Compound, Space group, Case, Method, Remark, Result
I6Li2Pd, "I4/mmm, tetragonal", under 1 GPa pressure, DFT-PBE, doubtful, distance from I to its farthest first-shell neighbor 2.991 angstrom
BeBrI, "Ima2, orthorhombic", under biaxial strain of -3.6% in the (001) plane, r2SCAN+D3(BJ), -, distance from I to its farthest first-shell neighbor 2.405 angstrom; lattice strain Δd/d0 of the (001) planes 3.137 %
INi2P, "Cm, monoclinic", under biaxial strain of +3.6% in the (001) plane, DFT-PBE, -, distance from I to its farthest first-shell neighbor 2.542 angstrom; lattice strain Δd/d0 of the (001) planes -3.291 %
Tl2InI3, Cmmm, -, DFT-PBEsol, -, distance from I to its farthest first-shell neighbor 3.585 angstrom
WAsI, Pm, -4.5% biaxial strain in the (001) plane, r2SCAN+D3(BJ), doubtful, distance from I to its farthest first-shell neighbor 2.851 angstrom
Cl8I3Sb, "P-1, triclinic", uniaxially strained by +0.5% along [100], PBE+D3(BJ), -, distance from I to its farthest first-shell neighbor 2.918 angstrom
As3I3Sb4, "Cm, monoclinic", uniaxially strained by +3% along [001], PBE+D3(BJ), -, distance from I to its farthest first-shell neighbor 3.578 angstrom; average transverse strain -1.253 %
β-BiI, C2/m, +2.25% uniaxial strain along [100], PBE+D3(BJ), -, distance from I to its farthest first-shell neighbor 3.129 angstrom; average transverse strain -0.728 %
IIn, "Cmcm, orthorhombic", under 6 GPa pressure, DFT (r2SCAN), -, distance from I to its farthest first-shell neighbor 3.265 angstrom; volume strain εV -18.91 %
Cl5INa6, "Cmmm, orthorhombic", under biaxial strain of +1% in the (001) plane, DFT-PBEsol, -, distance from I to its farthest first-shell neighbor 3.088 angstrom; lattice strain Δd/d0 of the (001) planes -0.407 %
AgCu5I6, Pm, +0.75% uniaxial strain along [010], DFT-PBE, -, distance from I to its farthest first-shell neighbor 2.825 angstrom; average transverse strain -0.250 %
ISSb, "P21/m, monoclinic", uniaxially strained by -0.5% along [100], PBE+D3(BJ), -, distance from I to its farthest first-shell neighbor 3.383 angstrom; average transverse strain 0.121 %
Cl3Cs2I3Ni2, "Cm, monoclinic", uniaxially strained by +0.5% along [001], DFT-PBE, -, distance from I to its farthest first-shell neighbor 2.774 angstrom; average transverse strain -0.128 %
I6PbSrTl2, "C2/m, monoclinic", under biaxial strain of -4.5% in the (001) plane, DFT (r2SCAN), -, distance from I to its farthest first-shell neighbor 3.572 angstrom; lattice strain Δd/d0 of the (001) planes 4.062 %
BrCsGeI2, "Pmmm, orthorhombic", under biaxial strain of +0.8% in the (001) plane, DFT-PBEsol, -, distance from I to its farthest first-shell neighbor 2.999 angstrom; lattice strain Δd/d0 of the (001) planes -0.487 %